Computed values

r2SCAN shifted to the HSE06 gap predicts that SrCd3(CO3)4 (R32) has a long-wavelength refractive index of 1.69, an optical permittivity ε$_{opt}$ of 2.85, an index of refraction n for 589 nm light of 1.71, a Δn(λ → ∞) of 0.171, a birefringence at a wavelength of 589 nm of 0.181 and an Abbe coefficient of 56.
r2SCAN+rVV10 predicts that K$_2$ZrAs$_2$ (Ibam) has a conduction-band effective mass along c of 1.2 mₑ, an electron effective mass along the b axis of 2.1 mₑ and an electron effective mass m$_e$* along the a direction of 3.2 mₑ.
DFT-r2SCAN gives Ca$_3$Ga$_3$Sn$_2$O$_{12}$ (Ia$\bar{3}$d) (remark: metallic, and in good metals electrons carry most of the heat) a B/G ratio of 2.55, a longitudinal sound velocity of 6.24 km s⁻¹, a shear wave velocity of 3.17 km s⁻¹, an average sound speed v$_{avg}$ of 3.55 km s⁻¹, a T$_D$ of 456 K and a κ$_L$,min of 1.3 W m-1 K-1.
r2SCAN+U predicts that TiVO$_4$ (C222$_1$) has an average volume per atom of 11.2 Å3/atom.
r2SCAN+rVV10 predicts that GaNpBr$_4$ (Imma) has a m$_e$* of 23.00 mₑ.
DFT-r2SCAN predicts that MnFe3Co4 (P4/mmm) has a d ln M/d ln V of 0.30 and an inverse volume compressibility of 202 GPa.
DFT-r2SCAN predicts that La$_4$Ti$_3$O$_{12}$ (P$\bar{1}$) has a DOS effective mass m$_d$* of the conduction band of 2.0 mₑ, an effective density of states for electrons at T = 300 K of 6.9e+19 cm^-3, a spacing of the two lowest CBs of 0.58 eV, an effective mass of a hole (m*$_h$) of 3.8 mₑ, a density-of-states mass m$_d$* for holes of 6.2 mₑ and a valence band effective density of states N$_v$ at 300 K of 3.9e+20 cm^-3.
DFT-r2SCAN predicts that SrScCu$_{10}$ (Pmmm) has a L* of 80, a CIE 1976 a* coordinate of 3, a yellowness (b*) of 5 and a chroma (C*$_{ab}$) of 6.
DFT-r2SCAN predicts that MgAu$_2$Zn$_6$ (C2/m) has an elastic stiffness C44 of 27.4 GPa, an elastic stiffness C55 of 23.1 GPa, an elastic stiffness C66 of 40.0 GPa, an elastic stiffness C15 of 6.2 GPa, an elastic stiffness C25 of 21.6 GPa and an elastic stiffness C35 of 9.7 GPa.
r2SCAN+rVV10 gives In$_3$SnI$_5$ (P2$_1$/c) an average volume per atom of 37.4 Å3/atom.
DFT-r2SCAN gives Rh$_2$TaSi (Cmcm) a V$_{zz}$(Si) of -0.65 ×10²¹ V/m² and a (V$_{xx}$ − V$_{yy}$)/V$_{zz}$ at the Si site of 0.60.
DFT-r2SCAN predicts that ZrBi (Cmcm) has a volume-specific absorption cross-section σ$_{abs}$/V of a small sphere in H₂O (400–700 nm) of 12 μm²/μm³ and a volume-specific absorption cross-section σ$_{abs}$/V of a small sphere in H₂O (700–1350 nm) of 4.1 μm²/μm³.
r2SCAN+rVV10 gives C4H12N2O8SeU (C2/m) a DOS effective mass m$_d$* of the conduction band of 40 mₑ, an effective density of states for electrons at T = 300 K of 6.3e+21 cm^-3, a spacing of the two lowest CBs of 0.00 eV, an effective mass of a hole (m*$_h$) of 10 mₑ, a density-of-states mass m$_d$* for holes of 7.4 mₑ and a valence band effective density of states N$_v$ at 300 K of 5.1e+20 cm^-3.
DFT-r2SCAN predicts that PtIn$_6$Ge$_2$ (P$\bar{6}$2m) has an average volume per atom of 22.6 Å3/atom.
r2SCAN+rVV10 shifted to the HSE06 gap gives Tl$_2$CeUS$_4$ (P2/m) a long-wavelength refractive index of 2.78, an optical permittivity ε$_{opt}$ of 7.75, an index of refraction n for 589 nm light of 2.69, a Δn(λ → ∞) of 0.226, a birefringence at a wavelength of 589 nm of 0.521 and a photon energy at which the direct absorption coefficient reaches 1 μm⁻¹ of 1.52 eV.
DFT-r2SCAN gives Y$_2$Rh$_5$SnSi$_2$ (P4/mbm) a modulus of rigidity (G) of 65.6 GPa, an E of 173 GPa, a Poisson's ratio of 0.32, a ρ of 8.64 g/cc, an inverse volume compressibility of 160 GPa and a universal anisotropy index A^U of 0.04.